Compound, Symmetry, System, Theory, Remark, Result
α-cristobalite SiO2(101) with a single-silanol density of 4.9 nm⁻², -, "loss peak (mostly the O-H stretch of OH bonded to Si) in the infrared difference spectrum (after less before, reacting groups only, field normal to the surface, 20 cm-1 line width) of the step O-SiMe3* + SiH(NMe2)3 → O-SiH(NMe2)2* + SiMe3(NMe2) (earlier: SiMe3(NMe2) binds at O-H and loses NMe2 as HNMe2), 1.6 nm² supercell", r2SCAN+rVV10, not checked against measurements; the product may have lower forms, "decrease in IR intensity per cell (single-line equivalent, matched by peak height) 29 km/mol"
short-circuited RuAl(110)/Hf0.5Zr0.5O2(001)/RuAl(110) capacitor with a ferroelectric Pca2_1 film, -, "8 cation planes thick, ordered alloy, CsCl-type RuAl strained to fit the film, abrupt single-domain model, polarization counted from cubic fluorite, with 1/2 O removed and 1/2 N added for each outermost cation at its top interface, polarized toward the top interface, at the interface that the polarization points toward", r2SCAN+rVV10, not checked against measurements, number of contacts per unit area between film N and electrode Al atoms 3.8 per nm²; shortest contact distance between film N and electrode Al atoms 1.93 angstrom; mean separation of film N and electrode Al atoms in contact across the interface 1.93 angstrom; number of contacts per unit area between film O and electrode Al atoms 1.3 per nm²; shortest contact distance between film O and electrode Al atoms 1.95 angstrom; mean separation of film O and electrode Al atoms in contact across the interface 1.95 angstrom
reaction MoH2Cp2* → MoH2(cyclo[CCHCHCHCH])(Cp)* + H* on Mo(110) precovered with 11.4 O per nm², -, 1.75 nm² surface supercell, harmonic transition-state theory on r2SCAN+rVV10//rev-vdW-DF2, "the same calculation in rev-vdW-DF2 missed its lab check on clean surfaces' barriers; an adsorbate's ring lies on the surface, and has nearly left its metal; the layer has a lower arrangement that the search missed; the barrier may be far too high, as the path may not begin at the reactant's lowest pose; may be too fast, as any rise to the separated fragments isn't counted", log10 k_fwd (s⁻¹) at 200 °C 3.8; log10 k_fwd (s⁻¹) at 300 °C 5.5; log10 k_fwd (s⁻¹) at 400 °C 6.6
(0001)-oriented β-Si3N4 with 6.0 OH and 6.0 NH surface species per nm², -, "band of the bend of NH bonded to two Si (mixed with the antisymmetric Si-N stretch of NH bonded to two Si; 2 modes per cell) at the reacting site after the step O-H* + HfCl4 → O-HfCl3* + HCl, 1.5 nm² supercell", r2SCAN+rVV10, such values missed their lab check in r2SCAN+rVV10; the product may have lower forms, position of the band's lowest-lying mode in the harmonic approximation 1186 cm⁻¹; ω_harm (highest mode of the band) 1195 cm⁻¹; harmonic frequency (E ⊥ surface) 1195 cm⁻¹; harmonic frequency for in-plane polarization 1188 cm⁻¹
reaction Al(acac)(CH3)* → Al(acac)* + CH3* on Al-terminated Ni2Al3(10-11), -, acac: acetylacetonate, r2SCAN+rVV10//rev-vdW-DF2, this method puts whole depositions too far uphill, energy of reaction with all species adsorbed separately 0.53 eV
titanium trialuminide (Al3Ti), I4/mmm, "carbon atoms inserted at random interstitial positions, D0₂₂-type, defect-to-lattice-site ratio 6.2:100", PBEsol, -, typical C–C nearest-neighbor distance 3.79 angstrom; typical separation of C from its nearest Ti neighbour 2.02 angstrom; typical separation of C from its nearest Al neighbour 1.99 angstrom; typical Ti–Ti nearest-neighbor distance 3.79 angstrom; typical separation of Ti from its nearest Al neighbour 2.69 angstrom; typical Al–Al nearest-neighbor distance 2.73 angstrom
orthorhombic antimony selenide, -, Ru interstitial (Ru_i), r2SCAN+rVV10 with HSE06 band edges, a lower state may be missing; less sure for a partly filled d or f shell, (3+/2+) charge transition level above the VBM 0.36 eV; (3+/2+) charge transition level below the CBM 1.05 eV; (2+/2-) charge transition level above the VBM 0.98 eV; (2+/2-) charge transition level below the CBM 0.43 eV
clean Ru(0001), -, "band of the Ru-C stretch of CH2 bonded to C and three Ru (mixed with the skeletal bend at Ru bonded to C and 9 Ru; one mode per cell) at the reacting site before the step Et* + H* → C2H6 (earlier: C2H6 dissociates at a bond to H), 1.0 nm² supercell", r2SCAN+rVV10, not checked against measurements, I_IR per cell (E ⊥ surface) 0.2 km/mol
intermediate of the gas-phase ligand exchange ScCp3 + AlCl3 → ScCp2Cl + AlCpCl2, -, "on the singlet surface, new bonds made with the old ones still present", ωB97X-D3(BJ), -, length of the Sc–C bond that is cleaved in the reaction 2.59 angstrom; Sc–C Mayer BO (bond cleaved in the reaction) 0.45; length of the Al–Cl bond that is cleaved in the reaction 2.22 angstrom; Al–Cl Mayer BO (bond cleaved in the reaction) 0.76; separation of the scandium and chlorine atoms between which the reaction forms a bond 2.57 angstrom; Sc-Cl Mayer bond order (bond formed by the reaction) 0.54
amorphous HfO2 with one added Mn atom, -, "charge state +3, ground-state site in each structural model, averaged over models", r²SCAN, a learned potential made the glass, net atomic charge of Mn from Bader analysis 1.76 e; total spin moment of the cell 4 μ_B
diamond cubic silicon, Fd-3m, "complex formed by the Ni interstitial and substitutional Sn (Ni_i–Sn_Si), spin state with total moment 1 μB for defect charge +1 and 0 μB for defect charge 0", HSE06, the pair isn't bound at some charges; such values missed their lab check, "energy released on relaxing charge state +1 from the equilibrium geometry of charge state 0 to its own 0.10 eV; Huang–Rhys factor S for relaxation in charge state +1 from the geometry of charge state 0 5.7; ħω_eff, charge state q = +1, along the +1/0 configuration coordinate 17 meV; energy released on relaxing charge state 0 from the equilibrium geometry of charge state +1 to its own 0.09 eV; Huang–Rhys factor S for relaxation in charge state 0 from the geometry of charge state +1 5.8; ħω_eff, charge state q = 0, along the +1/0 configuration coordinate 16 meV"
wurtzite ZnO, P63mc, "C on O's site, net spin 0 μB at charge +6 and 1 μB at charge +5, in a metastable form at charge +6", r²SCAN, "one charge is never the lowest (negative U); an unsure charge correction; one vibration describes it poorly; one charge would lose its carrier to a band; from an extrapolated curve; such barriers missed their lab check, and real ones can be far lower", "classical barrier for electron capture at charge state +6 (configuration-coordinate diagram) 0.06 eV; electron capture barrier from Marcus theory (initial charge state +6) 0.01 eV; classical barrier to hole trapping by the defect in charge state +5, from configuration-coordinate curves 0.42 eV; Marcus barrier for hole capture in charge state +5 0.34 eV"
"aqueous conversion of [Te(H2PO4)(OH)3] (seesaw, singlet, ligand bound by 1 phosphoryl O, protonated at phosphoryl O ×2) to [Te(H2PO4)(OH)3(H2O)2] (octahedral, singlet, ligand bound by 1 phosphoryl O, protonated at phosphoryl O ×2)", -, "balanced by liquid water; ligand, in any protonation state: phosphate", PBE0-D3(BJ)/SMD//B3LYP-D4 with no outer waters, not checked against measurements, "standard Gibbs energy change (ΔG°, 25 °C) 17.3 kJ mol⁻¹"
amorphous phase of InGaZnO4 (3 K/ps quench), -, "O atom (bonded to 1 Ga and 2 Zn; to 1 Ga and 3 Zn without the defect; 2.63 Å from the defect) at an O vacancy with one H 3.4 Å away (charge -1; as H on metal; the missing O was bonded to 2 Ga and 2 Zn; the metals nearest to the vacant site are Zn at 1.3 Å, Zn at 1.6 Å, Ga at 2.3 Å, In at 2.8 Å and Ga at 3.2 Å)", HSE06 on r2SCAN geometries, "such values missed their lab check; a learned potential made the glass; it may ionize in a larger cell; metals trap two of the electrons, and in HSE06 such forms are almost never as stable as charge +1", C_Q(¹⁷O) -3.37 MHz
La2Si2O7 with an amorphous structure, -, "reaction Si-O + NH3 → Si-NH2 + H-O of one molecule with one Si-O bond, one representative site: d(Si–O) = 1.61 Å, attacked Si neighbors 4 O, leaving O neighbors 1 Si + 2 La, ∠Si–O–X = 95°, 139° from this bond", transition-state theory on r2SCAN+rVV10, not checked against measurements; a learned potential made the glass; other bonds change too; the search is unsure in glasses with a metal; the attacked bond doesn't fully break; no tunnelling or back reaction, "log10 of the reaction rate per bond in s⁻¹ at 400 °C, in equilibrium with the gas at 1 bar -11.6; log10 of the reaction rate per bond in s⁻¹ at 900 °C, in equilibrium with the gas at 1 bar -4.4"
glassy In2O3, -, "In atom (neighbours O at 2.05, 2.12, 2.16, 2.18 and 2.20 Å; nearest metal In at 3.17 Å; 2.13 Å from the defect) at an O vacancy (charge +2; the missing O was bonded to 4 In; nearest metals In at 2.1 Å, In at 2.1 Å, In at 2.6 Å, In at 3.0 Å and In at 3.5 Å)", r²SCAN, "such values missed their lab check, which had only other elements; a learned potential made the glass", C_Q (e²qQ/h) of ¹¹⁵In 205 MHz; EFG asymmetry parameter η 0.83
reaction C2* → 2 C* on Ru/Si-terminated CsCl-type RuSi(110) precovered with 12.3 Si per nm², -, 0.97 nm² surface supercell, r2SCAN+rVV10//rev-vdW-DF2, the same calculation in rev-vdW-DF2 missed its lab check on clean surfaces' barriers; the surface itself rearranges; the saddle has no imaginary mode on a rigid slab, E_a from the adsorbed reactant 1.54 eV
a-InZnO (In:Zn = 1:2), -, "O atom (neighbours Zn at 1.97 Å (which has 4 O), Zn at 2.07 Å (5 O), In at 2.08 Å (5 O), In at 2.29 Å (5 O); 2.93 Å from the defect) at an O vacancy (charge 0; the missing O was bonded to 1 In and 3 Zn; nearest metals Zn at 1.7 Å, Zn at 1.8 Å, In at 2.2 Å, Zn at 2.7 Å and In at 3.0 Å), smeared by 1 eV, energy axis anchored to the peak position measured for ZnO", r2SCAN with half a core hole, such values missed their lab check; a learned potential made the glass; it may ionize in a larger cell; includes a lasting rearrangement of the glass, O K-edge onset energy (σ = 0.25 Mb) 530.77 eV; center of gravity of the O K-edge absorption from 528 to 548 eV 538.29 eV; oxygen K-edge absorption peak energy (1st of 2 peaks) 532.1 eV; position of the 2nd of 2 oxygen K-edge absorption peaks 537.4 eV
Zn2SnO4 (P4122) doped to 3.1×10²¹ cm⁻³ with Sb on the Sn sublattice (25% of sites), -, "periodic neutral impurities, r2SCAN lattice of the undoped host, spin-orbit coupling neglected", TASK on r2SCAN geometries, not checked against measurements, doping-induced valence band edge shift (aligned at the host cores) -0.070 eV; remaining spectral weight at the top of the valence band 99 %; Sb character of the VBM 0.2 %; host-core-aligned shift of the conduction band minimum (CBM) with doping -0.419 eV; spectral weight P_Km(k) of the conduction band edge state 93 %; atom-projected weight of Sb at the conduction band edge E_C 15 %
Ir3Li, Imm2, -, PBEsol + Boltzmann transport, the same calculation in r2SCAN missed its lab check, "electrical resistivity due to phonon scattering at 295 K, current along a 9.49 μΩ-cm; ρ_ph along the b axis at 295 K 23.9 μΩ-cm; phonon-limited electrical resistivity along c at 295 K 17.2 μΩ-cm; orientationally averaged phonon-limited resistivity at 295 K 14.6 μΩ-cm"
a-InGaO (In:Ga = 1:1), -, "In atom (with a share of the trapped electrons; neighbours O at 2.09, 2.11 and 2.14 Å; nearest metal In at 2.76 Å; 1.99 Å from the defect) at an O vacancy with one H 3.4 Å away (charge -1; as H on metal; the missing O was bonded to 3 In and 1 Ga; the metals nearest to the vacant site are In at 1.5 Å, In at 2.0 Å, Ga at 2.2 Å, In at 3.3 Å and Ga at 3.6 Å)", r²SCAN, "such values missed their lab check, which had only other elements; a learned potential made the glass; metals trap two of the electrons, and in HSE06 such forms are almost never as stable as charge +1; the sign means little, as η is near 1", C_Q (e²qQ/h) of ¹¹⁵In 129 MHz; EFG asymmetry parameter η 0.95
MgSiO3 with an amorphous structure, -, "one He atom, lowest-energy site in one cell, centered 2.64 Å from the nearest atom of the pristine glass, shortest contact He–O 2.67 Å", r2SCAN on r2SCAN+rVV10 geometries, not checked against measurements; a learned potential made the glass, incorporation energy relative to the isolated gas species (negative if bound) 0.07 eV
"Cd-doped 4H-SiC (P6₃mc, 1.3×10²¹ cm⁻³, 2.78% of C sites substituted)", -, "neutral dopants repeated periodically, hexagonal (h) site with 4 Si neighbors, r2SCAN lattice constants of the undoped host, site symmetry 3m", r²SCAN, "not checked against measurements; another form is close in energy, and other methods may prefer it", fractional change in the c lattice constant if the supercell were relaxed 1.316 %; basal-plane strain upon cell relaxation 0.701 %; relative change in lattice parameter per unit dopant concentration 6.74 Å3; calculated strain-only band gap change ΔE_g on doping -0.030 eV
beta-Ga2O3 (010) (clean surface), -, "surface Ga atom (bonded to 3 O, and to O of the adsorbate; 0.2 Å below the adsorbate-free surface's top heavy atom) beside reacted MoO2Cl2 (split into ClMoO2 (on Ga and O) and Cl (on Ga)), adsorbed at a surface density of 0.73 × 10¹⁴ per cm²", PBEsol ΔSCF on r2SCAN+rVV10 geometries, "its lab check passed, but had no case like this; the surface is metastable, as it has a lower form; its calibration, in a metal, may not carry over; other products may be lower", "E_B(Ga 2p3/2) (adsorbate-free surface E_vac = 0, calibrated to one experimental line) 1122.80 eV"
non-crystalline In–Ga–Zn oxide with [In]:[Ga]:[Zn] = 10:1:1, -, "O atom (bonded to 2 In and 1 Ga; 3.57 Å from the defect) at interstitial H (charge +1; as a hydroxyl; nearest metals In at 2.5 Å, In at 2.6 Å, In at 2.6 Å, In at 2.7 Å and In at 3.2 Å)", HSE06 on r2SCAN geometries, such values missed their lab check; a learned potential made the glass, C_Q(¹⁷O) 4.01 MHz
amorphous In-Ga-Zn oxide (In:Ga:Zn = 2:1:3), -, "O atom (bonded to 1 Ga and 2 Zn; 2.86 Å from the defect) at an O vacancy (charge +2; the missing O was bonded to 1 Ga and 3 Zn; nearest metals Zn at 2.3 Å, Zn at 2.4 Å, Zn at 2.6 Å, Ga at 3.0 Å and Zn at 3.4 Å)", r²SCAN, such values missed their lab check; a learned potential made the glass, C_Q(¹⁷O) 3.52 MHz; EFG asymmetry parameter η 0.78
clean InAs(110) surface, -, "etch step PF3(g) → F (on 1 In) + PF2 (on 1 As) (PF3 breaking its P-F bond), 1.57 nm² supercell", HSE06-D3(BJ)//r2SCAN+rVV10, "its k-points omit Γ, so the gap may be too wide; the saddle may be that of another motion", "calculated thin-slab bandgap (transition state, surface states included) 2.00 eV"
o-hafnium oxide, Pca2_1, "complex formed by an Y-for-Hf substitution and a Sr-for-Hf substitution (Y_Hf–Sr_Hf), charge 0, spin 1/2, about C1 symmetry, nucleus: Hf with 7 O at 2.06 to 2.27 Å, 2.1 Å from the atom with the most spin", PBEsol on HSE06 geometries, "a lower, rearranged state exists; the electron may be partly the host's own", local spin population from Voronoi analysis -0.010 electrons
gaseous Al(tBu), -, name: (tert-butyl)aluminium, binary-encounter-Bethe (BEB) theory on Hartree-Fock orbitals with an ωB97M-V threshold, this method missed its lab check, maximum total ionisation cross section by electron impact 14.9 Å²
"2D NbOI2 (monolayer, NbOI2 prototype)", -, "+2% uniaxial strain along the halogen-bridged axis, other axis clamped, relaxed from a polar start", LDA, not checked against measurements; it has no polar well, "VB edge position relative to E_vac on the upper side -5.368 eV; E_C − E_vac,top -4.827 eV"
4H-SiC, P63mc, "Al on Si's site next to a vacancy of C, 4H polytype, charge -2, Cs symmetry, local vibrational mode: the highest of 3, mostly of atoms other than the defect's Al, in a phonon gap", HSE06 at r2SCAN's lattice, "its lab check passed, but had no case like this", harmonic wavenumber ν̃ 700 cm⁻¹
polar Pca2_1 HfO2(001) slab between the (110) faces of two tungsten electrodes shorted together, -, "8 cation planes thick, bcc W strained to fit the film, abrupt single-domain model, polarization counted from cubic fluorite, with 1/2 N added for each outermost cation at its top interface, polarized away from the top interface, planes counted from the interface that the polarization points away from", r2SCAN+rVV10, not checked against measurements, average atoms-in-molecules (AIM) charge per cation in cation layer 7 2.65 e; average atoms-in-molecules (AIM) charge per cation in cation layer 8 2.29 e